SevenNet-0 (machine-learned potential) predicts that W6GeSi (Pm-3) has a bulk modulus B_0 of 282 GPa.